{"formula": "SrTiSn₃", "sg": "P6₃/mmc", "case": "Nb-on-Ti substitution, 1 in 6", "xc": "MACE-MPA-0 (machine-learned potential)", "ΔE_sub [eV]": 0.39}
{"formula": "SrScPO", "sg": "Pmc21", "case": "S substituting for O, 1 in 8", "xc": "HSE", "ΔE_sub [eV]": 2.81}
{"formula": "Ag3ICl2Br6", "sg": "C2/m", "xc": "GGA-PBEsol", "volume [Å³/atom]": 28.0}
{"formula": "TiMoN(110) surface", "sg": "I4₁md", "case": "7.4 Å film", "xc": "SevenNet-0 (machine-learned potential)", "E_surf [J m-2]": 2.12}
{"formula": "TaAu", "case": "(101) thin film, about 8 Å thick ({221} on the underlying cubic axes), with Cu for the outermost Au", "xc": "WC", "D(E) averaged from about 0.2 eV below to about 0.2 eV above EF [states/eV per atom]": 0.616}
{"formula": "ScPt₂Ag", "sg": "I4/mmm", "case": "Cd-on-Ag substitution, 1 in 8", "xc": "GGA-PBEsol", "ΔE_sub [eV]": -0.37}
{"formula": "Zr₄CuGa(101) surface", "sg": "P4/mcc", "case": "4.1 Å film", "xc": "r²SCAN", "E_surf [J m-2]": 1.74}
{"formula": "Ba₂Zn₂O₂SeTe", "sg": "P3m1", "case": "As-on-Se substitution, 1 in 4", "xc": "HSE", "computed widest band gap in the vicinity of the Fermi level [eV]": 2.517, "computed energy gap between occupied and unoccupied states [eV]": 0.000}